Calculated properties

At the r2SCAN+rVV10 level, C₁₃H₂₂N₂O (space group P1̄, triclinic) shows an energy above hull of 78 meV/atom, a cohesive energy of 4.52 eV/atom and a density of 1.28 g/cm³.
According to r2SCAN, Sc₃BiPO (space group P2₁/m, monoclinic) has a reflectance (450 nm) of 39 %, a reflectance (550 nm) of 40 %, a reflectance (633 nm) of 37 % and a reflectance (650 nm) of 37 %.
According to r2SCAN, HfZrN₂ (space group R3̄m, rhombohedral) has a daylight through a 10 nm film of 61 %, a width of hyperbolic range of 0.00 eV and a mean interband ε2 from 800 to 2500 nm of 24.
At the r2SCAN level, VMnPd₃ (space group C2/c, monoclinic) shows a volume of 14.7 Å³/atom.
At the r2SCAN+U level, NiIrAsO₆ (space group P3̄1c, trigonal) shows a resistivity times mean free path along worst axis of 351 ×10⁻¹⁶ Ω m² and a spin polarisation of current of 100 %.
According to r2SCAN, MoRh₆Ir₂ (space group C2/m, monoclinic) has a unscreened plasma energy of free electrons of 5.10 eV, a least unscreened plasma energy over polarisations of 4.50 eV, a lowest plasmon of 9.30 eV, a plasmonic quality −ε1/ε2 at 633 nm of 0.66, a sunlight absorbed by an opaque piece of 21 % and a daylight through a 10 nm film of 8 %.
At the r2SCAN level, LaGdZn₂As₂O₂ (space group P4mm, tetragonal) shows an electrons per atom (filled shells, As 4p) of 4.4, a band centre from the valence band top (filled shells, As 4p) of -2.62 eV, an electrons per atom (filled shells, O 2p) of 4.7 and a band centre from the valence band top (filled shells, O 2p) of -3.99 eV.
According to r2SCAN, CrFeNi₂ (space group I4̄m2, tetragonal) has a mean Bader basin volume (Cr) of 10.2 Å³, a mean Bader basin volume (Fe) of 11.3 Å³ and a mean Bader basin volume (Ni) of 12.1 Å³.